Simulation summary

When a (001)-oriented surface of barium selenite (P21/m) is calculated with band alignment (HSE06, as a correction to r²SCAN+rVV10) (remark: about 0.3 eV less on a face of like energy), the barrier for electrons from CdTe by HSE06 at the most stable face is 3.00 eV.